With DFT-HSE06, we obtain for cubic Ba3Nb4O12 [Im-3m] a formation energy of -2.92 eV per atom. Calculations on Lu16V15O60(PO4) [I-4m2] with DFT-HSE06 yield a calculated band gap of 4.51 eV. With HSE06+D3, we obtain for a neutral S vacancy in 4H-SnS2 [P63mc] a change of the net moment by a vacancy of 0.00 μB. Calculations on monoclinic rubidium carbonate [P2_1/c] with DFT-r2SCAN yield a formation energy of -1.89 eV per atom. In experiments on it, the formation enthalpy is -1136 kJ/mol (298 K).